Simulation summary

Crystal, Case, Functional, Remark, Gallium-69 contact hyperfine constant [MHz], Ga-69 dipolar hyperfine constant A_dip (A∥ = A_iso + 2A_dip) [MHz]
wurtzite gallium nitride, "V_Ga-H_i pair, charge 0, spin 1, about Cs symmetry, nucleus: Ga with 4 N at 1.93 to 1.95 Å, 1.93 Å from the atom with the most spin, mean of 2 alike, the lower in isotropic coupling's size of 2 such", DFT-HSE06, the isotropic part lacks core polarization, -50.4, 0.40